First-principles data

Within DFT (r2SCAN), UEu₂CaO₆ (P2₁/c) is found to have a local magnetic moment on Eu of 6.36 μB and a local magnetic moment on U of 0.82 μB.